First-principles data

With r2SCAN on r2SCAN+rVV10 geometries, we obtain for a vacuum-separated Hf0.5Zr0.5O2 (011) slab containing 6 cation planes and constructed from the non-centrosymmetric orthorhombic structure (space group Pca2_1) (polar axis along c, alternating Hf and Zr planes, clean surfaces) (remark: not checked against measurements; it may have no barrier to the lower form; only metastable) an E_vac(P+ face) − E_vac(P− face) of -0.68 eV.
Calculations on a vacuum-separated HfO2 (011) slab containing 4 cation planes and constructed from the non-centrosymmetric orthorhombic structure (space group Pca2_1) (c as the polar axis, uptake of 3 H2O per surface plus transfer of 1 H⁺ from the positive to the negative surface, cell area 37 Å²) with PBEsol on r2SCAN+rVV10 geometries (remark: not checked against measurements; some molecules are loosely bound and turn easily; sensitive to the arrangement of H) yield an E_vac(P+ face) − E_vac(P− face) of -0.18 eV.
With HSE06 on r2SCAN+rVV10 geometries, we obtain for a vacuum-separated ZrO2 (001) slab containing 6 cation planes and constructed from the non-centrosymmetric orthorhombic structure (space group Pca2_1) (polar axis [001], 1 H2O added to each side of the 27 Å² surface cell, positive and negative refer to the as-cut polarization) (remark: not checked against measurements; the film left that phase as it relaxed, and what it became depends on the search; sensitive to the arrangement of H) an E_vac(P+ face) − E_vac(P− face) of -0.09 eV.
With r2SCAN+rVV10, we obtain for a free-standing (0001) film of 6 cation layers cut from wurtzite (P63mc) AlN (bare) (remark: not checked against measurements; unsure, as the film's gap is nearly or fully closed in r2SCAN+rVV10; it may have no barrier to the lower form; only metastable) an E_vac(P+ face) − E_vac(P− face) of -1.85 eV.
With r2SCAN+rVV10, we obtain for free-standing wz-GaN(0001) (bulk space group P6_3mc, thickness of 3 cation layers) (2×2 surface unit cell, area 35 Å², 3 F⁻ added to the positively charged face and an equal number of H⁺ to the negatively charged face) (remark: not checked against measurements; sensitive to the arrangement of H) an E_vac(P+ face) − E_vac(P− face) of 3.12 eV.
Calculations on free-standing wz-ZnO(0001) (bulk space group P6_3mc, thickness of 10 cation layers) (clean slab) with PBEsol on r2SCAN+rVV10 geometries (remark: not checked against measurements; the relaxation didn't fully converge; unsure, as the film's gap is nearly or fully closed in r2SCAN+rVV10) yield an E_vac(P+ face) − E_vac(P− face) of -3.54 eV.